First-principles data

monoclinic RbSbV2O7 in No. 13
functional: PBE+U
maximum local spin moment: 1.060 Bohr magnetons